We ran HISS on Sr3Mg2Al4 [C2/m] and found that its calculated band gap is 0.00 eV. We ran PET-OMat-S (machine-learned potential) on Ni3Ag6In2 [C2/m] and found that its volume is 16.4 Å³ per atom. When a neutral Pd vacancy (site 1 of 2) in HfPtPd2Te8 [P3m1] (36-atom cell) is calculated with r²SCAN, the density of states within about 0.4 eV of the Fermi level is 0.388 states/eV per atom. We ran PBEsol on IrCo(10-10) [P-3m1] (4.6 Å thick film) and found that its work function is 5.27 eV. When Co2PtNi [I4/mmm] is calculated with PET-OMat-S (machine-learned potential), the shear modulus (Hill average) is 94.45 GPa, the Young's modulus (Hill average) is 238.1 GPa, the elastic constant C11 is 250.7 GPa, the elastic constant C12 is 148.3 GPa, the elastic constant C13 is 112.7 GPa and the elastic constant C33 is 245.4 GPa. When a palladium dopant on a vanadium site (Pd_V) in scheelite-type YVO4 [I41/a] (sublattice concentration 1/8) is calculated with r²SCAN, the substitution energy is 10.83 eV. We ran HSE06 on PdPtSb2(10-10) [P-3m1] (7.1 Å thick film) and found that its calculated band gap is 0.00 eV. We ran PBEsol on a neutral tungsten-site vacancy (V_W) (4-fold site) in AgBiW2O8 [C2/m] (24-atom supercell, elemental reference states) and found that its defect formation energy is 14.03 eV. When CaLa5Au6(001) [Immm] (15.7 Å thick film) is calculated with r²SCAN, the surface energy is 0.77 J/m². When a neutral C interstitial in Hf3Zr3Nb2N8 [C2/m] (48-atom cell) is calculated with PBEsol (remark: doubtful: it relaxed to a cell whose proportions differ from the given one's by over 8%), the density of states within about 0.4 eV of the Fermi level is 0.309 states/eV per atom. When the (110) surface of Y2CuO4 [Cmce] (9.8 Å film) is calculated with r²SCAN, the surface energy is 1.65 J/m². We ran PET-OMat-S (machine-learned potential) on PdAu2Zn2 [R-3m] (remark: without LO-TO splitting) and found that its top optical phonon is 173 cm⁻¹. We ran HSE06 on Li substituting for Ti in Ti2AlN [P63/mmc] (1 in 16) and found that its substitution energy is 1.82 eV. When a sheet of Mo3VSe7Te [Cm] (1 layer) is calculated with HSE06+D3(BJ), the calculated band gap is 0.00 eV. We ran r2SCAN+rVV10 on the (101) surface of Sc5PtNi4 [P4/mmm] (9.3 Å film) and found that its surface energy is 2.15 J/m². When MnFe3CoNi [P4mm] is calculated with PBEsol (remark: doubtful), the net moment is 1.01 μB per atom. We ran PET-OMat-S (machine-learned potential) on MgPtAs [F-43m] and found that its energy of formation is -0.60 eV per atom. When Cs2PdTe2 [Immm] is calculated with PET-OMAD-S (machine-learned potential), the lowest optical phonon at the zone centre (negative if imaginary) is 42.33 cm⁻¹. When the (010) surface of TiV2Mn [Immm] (12.4 Å film) is calculated with r²SCAN, the work function is 4.65 eV. When a magnesium dopant on a cobalt site (Mg_Co) in TiCoSi [P-62m] (sublattice concentration 1/9) is calculated with r²SCAN, the substitution energy is 1.68 eV. We ran r²SCAN on RhCu5(10-10) [R32] (5.1 Å thick film) and found that its mean distance to the nearest neighbour is 2.454 Å, its distance between the film's outermost nuclei is 3.865 Å and its shortest distance between two atoms is 2.403 Å. We ran r²SCAN on Nb5GaSn2(001) [C2/c] (11.5 Å thick film) and found that its work function is 4.05 eV. We ran TM on Sn substituting for S in 1T-VS2 [P-3m1] (1 in 18) (remark: doubtful: it includes the strain energy of another functional's geometry) and found that its substitution energy is 1.46 eV. When a lutetium dopant on a hafnium site (Lu_Hf) in Hf2Ge [I4/mcm] (sublattice concentration 1/16) is calculated with r2SCAN+SOC, the density of states within about 0.4 eV of the Fermi level is 0.457 states/eV per atom.